Computed values

Within r2SCAN with HSE06 band edges, a Mg dopant on an Y site (Mg_Y) in Y3CuGeSe7 (P63, no. 173) (in the growth that favours it most) (remark: further charges may be stable) is found to have a ΔHf (EF = E_VBM + Eg/2) of 0.82 eV.
the (0001) K6CoSe4 surface (P63mc, no. 186) (terminated by a half-occupied layer of K over 3 K and Se and, on the other side, terminated by a half-occupied layer of K over Co) was studied in r2SCAN+rVV10, where its mean E_surf equals 0.42 J/m² and its half the trace of the mean surface stress tensor (tensile positive) equals -0.1 N/m.
Within r²SCAN, the (010) surface of Zn2AlO2N (Cmc21) (ending in AlN over Zn2O2) is found to have an E − E_VBM of occupied surface states of 0.60 eV and a directionally averaged tensile surface stress of -1.5 N/m.
The Pt–S complex (Pt_Si–S_Si) in elemental silicon was studied in HSE06, where its total magnetic moment in charge state +2 equals 0 μB, its total magnetic moment in charge state +1 equals 1 μB and its total magnetic moment in charge state -2 equals 0 μB.
Interstitial As in wurtzite AlN (P63mc) (in the growth that favours it most) was studied in r2SCAN with HSE06 band edges, where its ΔHf (EF = E_VBM + Eg/2) equals 9.48 eV.
ZnWO3F2 (Cmcm, no. 63) was studied in r2SCAN with HSE06 band edges, where its p-type Fermi-level pinning energy relative to the valence band maximum equals 2.33 eV and its n-type pinning energy below the conduction band minimum equals 0.66 eV.
Al on Ga's site next to N on O's site in β-Ga2O3 (C2/m) was studied in HSE06 (remark: Al_Ga–N_O(+4) has rearranged away from the named sites; the host may rearrange around Al_Ga–N_O(+4)), where its association energy (positive = bound) for Al_Ga⁰ + N_O⁴⁺ -> (Al_Ga-N_O)⁴⁺ equals -0.14 eV.
Within r²SCAN, the (112) holmium nickel borocarbide surface (I4/mmm, no. 139) (terminated by B over HoNi2C) is found to have an outward relaxation of surface B atoms relative to the slab center of -0.18 Å.
A La dopant on a Ba site (La_Ba) in BaPd(SO4)2 (C2/m, no. 12) was studied in r2SCAN with HSE06 band edges, where its ε(+/0) − Ev equals 2.08 eV and its Ec − ε(+/0) equals 1.24 eV.
Within HSE06, the vacancy–H complex (V_Ge–H_i) in α-quartz germanium oxide (remark: v_Ge–H_i(+1) can rearrange into a lower defect; v_Ge–H_i can rearrange into a lower defect; v_Ge can rearrange into a lower defect) is found to have an association energy (positive = bound) for V_Ge⁰ + H_i⁺ -> (V_Ge-H_i)⁺ of 1.52 eV.
The (100) facet of LuYO2(O2) (Cm, no. 8) (terminated by O over O and Lu and, on the other side, terminated by O over O and Y) was studied in r²SCAN, where its mean E_surf equals 1.70 J/m² and its half the trace of the mean surface stress tensor (tensile positive) equals 0.9 N/m.
Within HSE06, a random solid solution of ZnSnP1.25As0.75 (I-42d, no. 122) is found to have a calculated band gap Eg of 1.34 eV.